r²SCAN+rVV10 gives the reaction Ti-O + NH3 → Ti-NH2 + H-O of one molecule with one Ti-O bond in TiO2 with an amorphous structure (one site chosen for a low-lying transition state, bond length 1.92 Å, 5 O on the attacked Ti, 3 Ti on the leaving O at 105° and 114° to the bond, molecule alongside prior to reaction) (remark: a learned potential made the glass; other bonds change too) an attacked-Ti Bader charge of 2.28 e, a QTAIM charge of the leaving O atom of -1.20 e, an AIM charge on the nitrogen atom from the reactant molecule of -1.29 e and a QTAIM charge of the transferred H atom of 0.49 e.